DFT results

Q: What does HSE06 (partly with r²SCAN force constants) + T-matrix and Boltzmann transport give for As at the B position (AsB) in c-BN (charge +2, defect conc. 1E20 cm-3, w/o free-carrier scattering) (remark: the same calculation in r2SCAN missed its lab check on dopants that give free carriers; from a small supercell, whose images affect the defect strongly)?
A: The mean inverse phonon lifetime at 3 THz from the defect mass difference alone is 0.71 ns⁻¹, the mean inverse phonon lifetime at 4 THz from the defect mass difference alone is 2.9 ns⁻¹, the mean inverse phonon lifetime at 6 THz from the defect mass difference alone is 36 ns⁻¹, the mean inverse phonon lifetime at 8 THz from the defect mass difference alone is 460 ns⁻¹, the mean inverse phonon lifetime at 12 THz from the defect mass difference alone is 110 ns⁻¹ and the mean inverse phonon lifetime at 16 THz from the defect mass difference alone is 65 ns⁻¹.

Q: What does r²SCAN + T-matrix and Boltzmann transport give for Zn at the In position (ZnIn) in c-In2O3 (In site with C2 symmetry, charge state -1, free-carrier scattering neglected, defect concentration 1 × 10²⁰ cm⁻³) (remark: this method missed its lab check on dopants that give free carriers)?
A: The mean inverse phonon lifetime at 0.5 THz from the defect mass difference alone is 0.0029 ns⁻¹, the mean inverse phonon lifetime at 1 THz from the defect mass difference alone is 0.044 ns⁻¹, the mean inverse phonon lifetime at 1.5 THz from the defect mass difference alone is 0.22 ns⁻¹, the mean inverse phonon lifetime at 2 THz from the defect mass difference alone is 0.72 ns⁻¹, the mean inverse phonon lifetime at 3 THz from the defect mass difference alone is 4.2 ns⁻¹ and the mean inverse phonon lifetime at 4 THz from the defect mass difference alone is 17 ns⁻¹.

Task: estimate the r²SCAN + T-matrix and Boltzmann transport result for Ti at the Si position (TiSi) in β-Si3N4 (P6_3/m, #176) (with 1 × 10²⁰ cm⁻³ of charge-neutral defects) (remark: this method missed its lab check; this method makes the pure crystal's conductivity far too high).
Answer: mean inverse phonon lifetime at 2 THz from the defect mass difference alone 0.068 ns⁻¹, mean inverse phonon lifetime at 3 THz from the defect mass difference alone 0.50 ns⁻¹, mean inverse phonon lifetime at 4 THz from the defect mass difference alone 1.4 ns⁻¹, mean inverse phonon lifetime at 6 THz from the defect mass difference alone 12 ns⁻¹, mean inverse phonon lifetime at 8 THz from the defect mass difference alone 28 ns⁻¹ and mean inverse phonon lifetime at 12 THz from the defect mass difference alone 23 ns⁻¹

Task: estimate the HSE06 (partly with r²SCAN force constants) + T-matrix and Boltzmann transport result for Ta at the Ga position (TaGa) in ZnInGaO4 (R3m, #160) (ordered structure, +2 charge state, defect concentration 1×10²⁰ cm⁻³, electron-phonon scattering neglected) (remark: the same calculation in r2SCAN missed its lab check on dopants that give free carriers; the real, disordered material conducts heat much less well).
Answer: mean inverse phonon lifetime at 0.5 THz from the defect mass difference alone 0.014 ns⁻¹, mean inverse phonon lifetime at 1 THz from the defect mass difference alone 0.24 ns⁻¹, mean inverse phonon lifetime at 1.5 THz from the defect mass difference alone 1.5 ns⁻¹, mean inverse phonon lifetime at 2 THz from the defect mass difference alone 6.1 ns⁻¹, mean inverse phonon lifetime at 3 THz from the defect mass difference alone 13 ns⁻¹ and mean inverse phonon lifetime at 4 THz from the defect mass difference alone 47 ns⁻¹